crystal & space group & theory & bulk modulus B [GPa] \\
\hline
InTlPtPd & Cmcm & PBEsol & 114 \\
In5Rh6Ta & Cmmm & PBEsol & 182 \\
BiNb2S4 & R-3m & r2SCAN+rVV10 & 66 \\
LaP3O9 & C2221 & r2SCAN & 69 \\